Calculations on rocksalt MgO with 8 Mg replaced by Sr in a supercell of 16 formula units (disorder modeled by one quasirandom supercell at zero stress) with HSE06 on r2SCAN+rVV10 geometries (remark: not checked against measurements) yield an energy relative to 0.5 rock-salt MgO + 0.5 rock-salt SrO of 395.5 meV per formula unit.